Calculated properties

reaction Ir(MeCp)(cod)* → Ir(cod)* + (MeCp)* on Ir(111) precovered with 3.7 NH per nm², 1.61 nm² cell, cod: 1,5-cyclooctadiene by RPBE//rev-vdW-DF2 (remark: the layer has a lower arrangement that the search missed; the barrier may be too high, as the path starts above the reactants' lowest state; the search may have missed a lower arrangement of the layer; the saddle is mainly another motion than the bond's breaking; the reactant is unbound in this method, so this means little) => energy barrier for the surface reaction from the adsorbed initial state 1.92 eV